[optB86b-vdW] HgTe in P63/mmc, hexagonal, at 0.5 gigapascals: density of states within about 0.2 eV of the Fermi level = 0.563 states/eV per atom
[HSE06] NbMoCr3C2 in Cm, +2% uniaxial strain along [001], other dimensions held (remark: doubtful: the average over energy may be far from the value at the Fermi level itself, and can even change the other way): density of states within about 0.2 eV of the Fermi level = 0.416 states/eV per atom
[GLLB-SC] PbPdTi in F-43m, cubic: hole mass (harmonic mean over directions) = 0.702 m_e
[r²SCAN] PtTa in Pm-3m, cubic, in the unit cell of TaCo: density of states within about 0.2 eV of the Fermi level = 1.125 states/eV per atom, mean Fermi velocity = 5.562 10⁵ m/s, elastic constant C11 = 238.9 GPa, elastic constant C12 = 576.1 GPa, elastic constant C44 = 78.14 GPa